Calculated properties

According to r2SCAN shifted to the HSE06 gap, BeAg2GeS4 [I-4, #82] has a refractive index at 589 nm (across c) of 2.66 and a refractive index at 589 nm (along c) of 2.60.